Computed values

We ran DFT (r2SCAN) on Co5Nb4As5 (space group I-4) and found that its hole effective mass in the ab plane is 11 m₀ and its effective hole mass along the crystallographic c axis is 2.5 m₀.
When SnAlSbO6 (space group P-31c) is calculated with DFT (r2SCAN), the hole effective mass in the ab plane is 18 m₀ and the effective hole mass along the crystallographic c axis is 2.2 m₀.
When C12H12CdN12 (space group P-1) is calculated with r2SCAN+rVV10, the effective mass of holes at 2° to the b-axis is 8.8 m₀.
We ran r2SCAN+rVV10 on ThAg2RbCl8 (space group P-1) and found that its m_h* (14° from a) is 0.35 m₀ and its hole effective mass along a direction 5° from [111] is 7.8 m₀.
When FeCu2GeTe4 (space group I-42m) is calculated with r2SCAN+rVV10, the hole effective mass in the ab plane is 0.64 m₀ and the effective hole mass along the crystallographic c axis is 0.53 m₀.
When Cu3AgS2 (space group Ibam) is calculated with DFT (r2SCAN), the effective mass of holes in the a direction is 0.72 m₀, the effective hole mass along the crystallographic c axis is 1.4 m₀ and the hole eff. mass (b direction) is 2.0 m₀.
When LaRb3Sb2O8 (space group P-3m1) is calculated with DFT (r2SCAN), the hole effective mass in the ab plane is 11 m₀ and the effective hole mass along the crystallographic c axis is 13 m₀.
We ran DFT (r2SCAN) on EuRb3Si2O7 (space group P63/mmc) and found that its hole effective mass in the ab plane is 12 m₀ and its effective hole mass along the crystallographic c axis is 9.6 m₀.
When HfTl2I5Cl (space group I4mm) is calculated with r2SCAN+rVV10, the hole effective mass in the ab plane is 0.88 m₀ and the effective hole mass along the crystallographic c axis is 0.58 m₀.
When BeCsI3 (space group C2/m) is calculated with r2SCAN+rVV10, the hole effective mass along a direction 4° from [10−1] is 0.80 m₀, the hole eff. mass (b direction) is 2.4 m₀ and the hole effective mass at 21° from the normal to the ab plane is 8.3 m₀.
When GaCd2AgSe4 (space group Cm) is calculated with r2SCAN+rVV10, the hole eff. mass (b direction) is 0.19 m₀, the effective hole mass along the crystallographic c axis is 1.8 m₀ and the hole effective mass perpendicular to the bc plane is 10 m₀.
We ran DFT (r2SCAN) on RbFrTeF6 (space group P3) and found that its hole effective mass in the ab plane is 6.5 m₀ and its effective hole mass along the crystallographic c axis is 17 m₀.
We ran r2SCAN+U on Sr2FeScO5 (space group Cmc21) and found that its effective hole mass along the crystallographic c axis is 1.4 m₀, its effective mass of holes in the a direction is 3.3 m₀ and its hole eff. mass (b direction) is 33 m₀.
When AlScCa2S5 (space group Cmc21) is calculated with DFT (r2SCAN), the effective mass of holes in the a direction is 1.5 m₀, the hole eff. mass (b direction) is 1.6 m₀ and the effective hole mass along the crystallographic c axis is 2.0 m₀.
When N-Nb2O5 is calculated with DFT (r2SCAN), the hole eff. mass (b direction) is 3.9 m₀.
When C17H18O5 (space group C2) is calculated with r2SCAN+rVV10, the m_h at 3° to [001] is 44 m₀.
We ran DFT (r2SCAN) on CsAg2VO4 (space group I-42m) and found that its hole effective mass in the ab plane is 2.5 m₀ and its effective hole mass along the crystallographic c axis is 0.91 m₀.
When TiMnCa2O6 (space group I4/m) is calculated with r2SCAN+U, the hole effective mass in the ab plane is 3.2 m₀ and the effective hole mass along the crystallographic c axis is 1.1 m₀.
When K2U7O22 (space group Pbam) is calculated with DFT (r2SCAN), the effective mass of holes in the a direction is 3.4 m₀ and the hole eff. mass (b direction) is 7.7 m₀.
We ran DFT (r2SCAN) on CuS2O4P2F12 (space group Fdd2) and found that its hole eff. mass (b direction) is 16 m₀ and its effective mass of holes in the a direction is 24 m₀.
We ran DFT (r2SCAN) on CaP3 (space group C2/m) and found that its hole eff. mass (b direction) is 0.29 m₀, its effective mass of holes along c* is 0.49 m₀ and its effective mass of holes in the a direction is 1.4 m₀.
When Rb2NaUSe4 (space group P2/m) is calculated with r2SCAN+rVV10, the hole effective mass at 6° from the normal to the ab plane is 1.4 m₀, the hole eff. mass (b direction) is 1.9 m₀ and the m_h* (6° from a) is 5.5 m₀.
We ran DFT (r2SCAN) on Na6U2Mo4O21 (space group P-1) and found that its effective mass of holes in the a direction is 5.0 m₀.
When RhRb2Se2 (space group Immm) is calculated with r2SCAN+rVV10, the effective mass of holes in the a direction is 0.99 m₀, the hole eff. mass (b direction) is 12 m₀ and the effective hole mass along the crystallographic c axis is 33 m₀.